trigonal TiMoAlN (P-3m1), C_N center (next to 6 Mo), 1 out of 8 by HSEsol+SOC → D(E) averaged from about 0.4 eV below to about 0.4 eV above EF 0.420 states/eV per atom
V4CrMn3 (P4/mmm), W substituting for Cr, 1 in 4 by HSE (remark: doubtful: the average over energy may be far from the value at the Fermi level itself, and can even change the other way) → D(E) averaged from about 0.4 eV below to about 0.4 eV above EF 0.369 states/eV per atom
Ti5InBi2 (C2/c) by HSE → D(E) averaged from about 0.4 eV below to about 0.4 eV above EF 0.593 states/eV per atom
monoclinic Ga5AlN5P (Cm), C_N center (site 4 of 5), x_C = 20% by GGA-PBEsol → D(E) averaged from about 0.4 eV below to about 0.4 eV above EF 0.086 states/eV per atom
hexagonal copper germanide (Cu3Ge) (P63/mmc), neutral N_i center, 24-atom supercell by GGA-PBEsol → D(E) averaged from about 0.4 eV below to about 0.4 eV above EF 0.291 states/eV per atom
Sc4AgCu2Ga (R-3m), Pd substituting for Ag, 1 in 4 by GGA-PBEsol → D(E) averaged from about 0.4 eV below to about 0.4 eV above EF 0.808 states/eV per atom
Cu2GeTe3 (Cc), neutral Te vacancy (site 3 of 3), 36-atom cell by GGA-PBEsol → D(E) averaged from about 0.4 eV below to about 0.4 eV above EF 0.235 states/eV per atom
tetragonal SrRhSn (P4/nmm), neutral B_i center, 24-atom supercell by LAK → D(E) averaged from about 0.4 eV below to about 0.4 eV above EF 0.712 states/eV per atom
trigonal TiV3C2Ge2 (P3m1), neutral Ge_V center (site 2 of 3), 32-atom supercell by HSE → D(E) averaged from about 0.4 eV below to about 0.4 eV above EF 0.439 states/eV per atom
cubic Ba4ScBi3O12 (Im-3m), neutral Sc_Bi center, 40-atom supercell by TM → D(E) averaged from about 0.4 eV below to about 0.4 eV above EF 0.072 states/eV per atom
hexagonal Y10In3Te3 (P-62m) by HSE → D(E) averaged from about 0.4 eV below to about 0.4 eV above EF 0.574 states/eV per atom
Ta2BSe2, sheet by r²SCAN → D(E) averaged from about 0.4 eV below to about 0.4 eV above EF 0.306 states/eV per atom